1. La2YS5 [P-1], no spin: r2SCAN+rVV10 theoretical band gap 0.83 eV
2. Mn2Co4Si [R-3m]: r2SCAN shear modulus 71 GPa, Young's modulus 185 GPa
3. CrVTe4 [P2_1/m]: r2SCAN+rVV10 largest atomic moment 3.25 μB, magnetisation 0.00 T, lead of parallel spins over the best other order -41 meV per magnetic atom
4. Ni2FeSbO6 [Pna21]: r2SCAN+U (remark: the magnetic order is undecided) largest atomic moment 3.77 μB, magnetisation 0.00 T, lead of parallel spins over the best other order -61 meV per magnetic atom
5. (100)-oriented Fe3Ni surface [P4/mmm]: r2SCAN surface energy 2.37 J/m2
6. La2AlSe5 [Pmc2_1]: r2SCAN+rVV10 magnetic moment 0.00 μB/atom
7. BaCr2S5 [Fd-3m]: r2SCAN density 3.32 g/cm³, energy above competing phases 250 meV/atom, cohesive energy 4.01 eV/atom, states at Fermi level 0.57 per eV per atom
8. YCu3Sb3 [P6_3/m]: r2SCAN+rVV10 volume 19.8 Å³/atom
9. Li6Ti4Te9 [P-3m1]: r2SCAN formation energy -0.93 eV/atom
10. CuOsO3 [I4_122]: r2SCAN+U largest atomic moment 0.87 μB, magnetisation 0.00 T, size of the spin polarisation at Fermi level 0.00 %, lead of parallel spins over the best other order -267 meV per magnetic atom
11. Ba3BiIr2O9 [C2/c]: HSE06 theoretical least direct gap 0.90 eV
12. ZrCo3 [R-3m]: r2SCAN with spin-orbit coupling, self-consistent self-consistent anisotropy constant K in r2SCAN 1.23 MJ/m³, self-consistent anisotropy energy per magnetic atom in r2SCAN 0.137 meV